First-principles data

We ran r2SCAN+rVV10 on Mo₃CsSe₃ [P6₃/m] and found that its modulus of elasticity in shear is 20 GPa and its Young's modulus (Y) is 51 GPa.
When Co₇Ge₂Si₁₆ [R3̄m] is calculated with DFT (r2SCAN), the modulus of elasticity in shear is 66 GPa and the Young's modulus (Y) is 173 GPa.
We ran DFT (r2SCAN) on HgZn4Te5 [I-4] and found that its modulus of elasticity in shear is 23 GPa and its Young's modulus (Y) is 58 GPa.
When In₄Mg₄SiTe₁₂ [I4̄] is calculated with r2SCAN+rVV10, the modulus of elasticity in shear is 14 GPa and the Young's modulus (Y) is 37 GPa.
We ran DFT (r2SCAN) on PtLa [Cmcm] and found that its modulus of elasticity in shear is 22 GPa and its Young's modulus (Y) is 61 GPa.
When CaNa₂Br₄ [I4/mmm] is calculated with r2SCAN+rVV10, the modulus of elasticity in shear is 13 GPa and the Young's modulus (Y) is 33 GPa.
We ran DFT (PBEsol) on IrB [Cmcm] and found that its modulus of elasticity in shear is 84 GPa and its Young's modulus (Y) is 216 GPa.
When Zn₄Mg₅O₉ [Cmc2₁] is calculated with DFT (r2SCAN), the modulus of elasticity in shear is 47 GPa and the Young's modulus (Y) is 126 GPa.
We ran DFT (r2SCAN) on FeSiO₃ (ferrous metasilicate) [P2₁/c] and found that its modulus of elasticity in shear is 51 GPa and its Young's modulus (Y) is 131 GPa. In experiments on FeSiO3 (ferrosilite, Pbca), the shear modulus is 54 GPa.
We ran r2SCAN+rVV10 on MgBe2S3 [Cmc21] and found that its modulus of elasticity in shear is 43 GPa and its Young's modulus (Y) is 110 GPa.
When CdZnGe2O6 [C2/c] is calculated with DFT (r2SCAN), the modulus of elasticity in shear is 47 GPa and the Young's modulus (Y) is 125 GPa.
When Co2ZnB2 [Cmmm] is calculated with DFT (r2SCAN), the modulus of elasticity in shear is 105 GPa and the Young's modulus (Y) is 260 GPa.
When BiPd₃ [Pmma] is calculated with DFT (r2SCAN), the modulus of elasticity in shear is 30 GPa and the Young's modulus (Y) is 83 GPa.
We ran DFT (r2SCAN) on CsCl-type LaIn [Pm-3m] and found that its modulus of elasticity in shear is 22.2 GPa and its Young's modulus (Y) is 58.2 GPa.
We ran r2SCAN+U on Ti₁₅FeO₃₂ [I4̄m2] and found that its modulus of elasticity in shear is 59 GPa and its Young's modulus (Y) is 161 GPa.
When C14 Be₂Mo is calculated with DFT (r2SCAN), the modulus of elasticity in shear is 163 GPa and the Young's modulus (Y) is 386 GPa.